DFT results

1. 2H-moly disulfide, W-for-Mo substitution complexed with a S vacancy, 2H polytype, at the measured lattice, charge 0, atom: Mo with 5 S at 2.37 to 2.39 Å and 1 W at 3.06 Å, 2.4 Å from the defect: HSE06 ΔSCF on r²SCAN geometries (remark: such values missed their lab check, which had only other elements) Mo 3d binding energy shift with respect to the pristine bulk -0.11 eV
2. pristine AlN(10-10), C atom (in C5H2F5O2; bonded to H and 2 C, and to N of the surface) of reacted hexafluoroacetylacetone (enol) (split into C5H2F5O2 (on Al and N) and F (on Al)), θ = 1.08 nm⁻²: HSE06 ΔSCF on r²SCAN+rVV10 geometries (remark: not checked against measurements; other products may be lower) C 1s XPS chemical shift with respect to gaseous hfacH (C bonded to H and 2 C) -0.13 eV
3. Pca2_1 Hf0.5Zr0.5O2 (101) slab in vacuum (4 cation layers), [001] polar axis, Hf and Zr on alternating atomic planes, coverage per 37 Å² of 1 OH⁻ (positive face) and 1 H⁺ (negative face): PBEsol on r²SCAN+rVV10 geometries (remark: not checked against measurements; the bare film is only metastable) formation energy per pair of surface charges from the clean film and H2O (negative when energetically favoured) -2.518 eV
4. aqueous cleavage of the Si-N bond of Si(SiH3)(NH2)2-NHSiH3 (a cluster model of silicon-rich nitride) by HF with H3O⁺, 3 extra explicit H2O, [preassociated etchant] = 1 M, associative alternative to the lowest-energy path found: LC-ωPBE-D3(BJ)/SMD//B3LYP-D4 (remark: this method missed its lab check; rough, as a constrained structure stands in for a saddle; ωB97M-V's Si-N barriers are far below those from measured etch rates) Gibbs free energy barrier at 25 °C (largest rise from the reactants or any preceding minimum) 49.6 kJ/mol
5. amorphous In-Zn oxide (In:Zn = 1:2), In atom (bonded to 4 O; 3.59 Å from the defect) at an O vacancy holding two H (charge 0; as two H on metals; the missing O was bonded to 1 In and 3 Zn; nearest metals Zn at 1.8 Å, In at 1.8 Å, Zn at 2.2 Å, Zn at 2.7 Å and In at 3.2 Å): LAK on r²SCAN geometries (remark: such values missed their lab check, which had only other elements; a learned potential made the glass) ¹¹⁵In quadrupole coupling C_Q (eQV_zz/h) -228 MHz
6. the reaction (CH3)2NNH2* → CH3N(CH2)NH2* + H* on Ru(0001) precovered with 1.3 dmbd per nm², 1.59 nm² cell, dmbd: 2,3-dimethylbutadiene: r²SCAN+rVV10//rev-vdW-DF2 (remark: the same calculation in rev-vdW-DF2 missed its lab check on clean surfaces' barriers) forward barrier E_a,fwd, referenced to the adsorbed reactant 0.64 eV
7. α-cristobalite SiO2(101) at a hydroxyl coverage of 4.9 nm⁻² (one OH per silanol Si), reaction O-SiH(NMe2)2* + OH → O-SiH(NMe2)(OH)* + NMe2 (ligand's substitution by a radical; following O-H* + SiH(NMe2)3 → O-SiH(NMe2)2* + HNMe2; the grafted Si is bonded to one O of the surface), simulation cell of area 1.63 nm²: r²SCAN+rVV10 (remark: not checked against measurements; an electron probably moves, or a bond changes, on adsorption; the surface has already gained unpaired spins) ΔE_ads of the pre-reaction complex (negative when bound) -2.05 eV
8. bare rutile TiO2(110), ordered monolayer of C6H6O (R-OH → RO* + H*, R = phenyl, H* on a surface anion), 2.61 molecules per nm², 1 per cell: rev-vdW-DF2 (remark: this kind of calculation missed its lab check; sensitive to the slab's thickness; such tilts were far too large) chain tilt angle from the surface normal 55 degrees
9. amorphous SiO_x (x = 1.75) in a supercell of composition Si40O70, reaction Si-Si + NH3 → Si-NH2 + H-Si of one molecule with one Si-Si bond, at one representative 2.32 Å bond, attacked Si coordinated to 3 O and 1 Si, leaving Si coordinated to 2 O and 2 Si at 106°, 106° and 117° to that bond: r²SCAN on r²SCAN+rVV10 geometries (remark: not checked against measurements; the glass is a bond-switching model; other bonds change too) energy of the pre-reaction complex relative to the gas-phase molecule and the bare glass 0.11 eV
10. monoclinic hafnium(IV) oxide, Sc-for-Hf substitution complexed with an interstitial Cu atom, charge +1, spin 1/2, about C1 symmetry, nucleus: Cu with 4 O at 1.90 to 1.93 Å, 1 Sc at 2.51 Å and 1 Hf at 2.59 Å, part of the defect and with the most spin: r²SCAN on HSE06 geometries (remark: transition-metal guests' couplings missed their lab check; the orbital term is left out, and may be large) ⁶³Cu anisotropic hyperfine constant b (A∥ = a + 2b) -228 MHz
11. InGaZnO4 in the amorphous state, reaction Ga-O + HCl → Ga-Cl + H-O of one molecule with one Ga-O bond, one reaction site chosen for a low transition state: 1.87 Å bond, attacked Ga 5-fold coordinated by O, leaving O linked to 2 Ga and 1 Zn, making angles of 115° and 123° with the bond: PBE0-D3(BJ) on r²SCAN+rVV10 geometries (remark: a learned potential made the glass; the molecule falls apart with no barrier; the attacked bond doesn't fully break) calculated band gap E_g of the simulation cell (Γ point, product) 3.39 eV
12. alpha-dibismuth triselenide, Ir-for-Bi substitution, chemical potentials referenced to the elemental phases: HSE (remark: a hybrid suits this metal reservoir poorly; not checked against measurements) defect formation energy E^f for a mid-gap Fermi level 0.61 eV, stable charge state q at midgap E_F 0.00 e, formation energy (charge 0, Fermi level at VBM) 0.61 eV
13. non-crystalline Ga-Zn oxide of metal composition Ga:Zn = 1:5, O atom (bonded to 1 Ga and 2 Zn; 2.64 Å from the defect) at an O vacancy holding two H (charge 0; as two H on metals; the missing O was bonded to 1 Ga and 3 Zn; nearest metals Zn at 1.6 Å, Ga at 2.0 Å, Zn at 2.2 Å, Zn at 2.3 Å and Ga at 3.3 Å): LAK on r²SCAN geometries (remark: such values missed their lab check; a learned potential made the glass) ¹⁷O NMR quadrupolar coupling parameter C_Q 5.26 MHz
14. reaction Ti(N(CH3)2)4(g) + 3 AlH3(N(CH3)3)(g) → Al3Ti(s) + 3 N(CH3)3(g) + 4 CH3NCH2(g) + 13/2 H2(g): ωB97M-V with measured sublimation enthalpies and rev-vdW-DF2's formation energy of the solid (remark: this method missed its lab check) enthalpy of reaction at 298 K 4.27 eV
15. layered hexagonal (held flat) GaN with P on 4.17% of the anion sites, σ = 0, Ga48P2N46 supercell: HSE06 on r²SCAN+rVV10 geometries (remark: this method missed its lab check) calculated energy gap (counting any defect levels) 2.48 eV
16. Mo(110) with a (2×1) half-layer of O in threefold hollows, band of the in-plane vibration of H bonded to three Mo (mixed with the up-and-down vibration of H bonded to three Mo; the higher in wavenumber of 2 such; one mode per cell) at the reacting site after the step N2H4 → NHNH2* + H* (N2H4 dissociates at a bond to H), simulation cell of 1.1 nm²: rev-vdW-DF2 (remark: not checked against measurements; the product may have lower forms) infrared band strength per cell for out-of-plane polarisation 0.7 km/mol
17. amorphous indium gallium zinc oxide with an atomic ratio of In:Ga:Zn = 1:4:1, Ga atom (bonded to 4 O; 3.24 Å from the defect) at an O vacancy holding two H (charge +2; as one H on metal and a hydroxyl; the missing O was bonded to 3 Ga and 1 Zn; nearest metals Ga at 1.8 Å, Ga at 2.0 Å, Ga at 2.4 Å, Zn at 2.7 Å and Ga at 3.5 Å): r²SCAN (remark: not checked against measurements; a learned potential made the glass; without the cell's charged background, about 0.2 eV higher per unit of positive charge; with the core hole its sign may differ) initial-state Ga 1s core-level binding energy shift relative to the Ga average in the defect-free film -0.62 eV, Ga 1s BE shift (initial state only, same atom, defective minus pristine) -0.11 eV
18. amorphous Ga-Zn oxide (Ga:Zn = 2:1), Ga atom (bonded to 4 O; 3.09 Å from the defect) at an O vacancy holding one H (charge -1; as H on metal; the missing O was bonded to 3 Ga; nearest metals Ga at 1.7 Å, Ga at 1.8 Å, Ga at 2.2 Å, Zn at 2.9 Å and Ga at 3.1 Å): r²SCAN (remark: not checked against measurements; a learned potential made the glass; metals trap two of the electrons; without the cell's charged background, about 0.2 eV higher per unit of positive charge; with the core hole its sign may differ) initial-state Ga 1s core-level binding energy shift relative to the Ga average in the defect-free film -0.10 eV, Ga 1s BE shift (initial state only, same atom, defective minus pristine) -0.18 eV
19. S diffusion along the Σ3(112)[1-10] symmetric tilt GB in fcc Rh: GGA-PBEsol (remark: the same calculation in r2SCAN missed its lab check) ΔE_sub of S relative to the most stable S state there 0.52 eV, ΔE(S_Rh–V_Rh) vs. the lowest-energy S configuration there 1.53 eV, relative energy of the S interstitial or interstitialcy, referenced to the most stable S state there 0.00 eV
20. WOCl4 on the Si-terminated tetragonal WSi2(112) surface at an initial I coverage of 5.6 atoms/nm², A = 1.24 nm²: RPBE//rev-vdW-DF2 (remark: the same calculation in rev-vdW-DF2 missed its lab check on clean surfaces; the surface itself rearranges; the layer rearranges into a higher form than its reference, and a lower one may exist; the layer has a lower arrangement that the search missed; may include a further rebuilding of the surface) chemisorption or physisorption energy (negative if bound) 1.26 eV
21. gas-phase protolysis Cu(dmap)2 + HN(CH3)2 → Cu(N(CH3)2)(dmap) + Hdmap, Hdmap: 1-dimethylamino-2-propanol, dmap: 1-dimethylamino-2-propoxide: ωB97M-V//ωB97X-D3(BJ) quantum tunnelling correction factor at 100 °C from the Eckart model for the highest transition state 1, quantum tunnelling correction factor at 200 °C from the Eckart model for the highest transition state 1, quantum tunnelling correction factor at 300 °C from the Eckart model for the highest transition state 1, quantum tunnelling correction factor at 400 °C from the Eckart model for the highest transition state 1
22. zinc-blende ZnSe, Pd-for-Zn substitution, chemical potentials referenced to the elemental phases: rev-vdW-DF2 with HSE06 band edges (remark: not checked against measurements) defect formation energy E^f for a mid-gap Fermi level 2.42 eV, stable charge state q at midgap E_F 0.00 e
23. clean (0001) surface of cobalt, F atom (in CF; bonded to C) of reacted CF2 (split into CF (on Co) and F (on Co)), θ = 1.19 nm⁻²: r²SCAN on r²SCAN+rVV10 geometries (remark: other products may be lower) Bader charge on F in the ground state -0.64 e, F Bader charge (core-hole state, incl. hole charge) 0.01 e, adsorbate's uptake of Bader electrons in response to core ionisation (overstates the charge transfer) 0.86
24. the aqueous cleavage of the Si-O bond of Si(OH)3-OSi(CH3)3 (a cluster model of a silylated oxide or low-k film) by water (helped by H3PO4), 3 further explicit waters, etchant at 1 mol/L, an alternative to the lowest path found, associative path: ωB97M-V/C-PCM//B3LYP-D4 (remark: this method missed its lab check; a structure keeps a stray imaginary mode; the vibrations don't confirm a saddle) Gibbs free energy barrier at 25 °C (largest rise from the reactants or any preceding minimum) 95.5 kJ/mol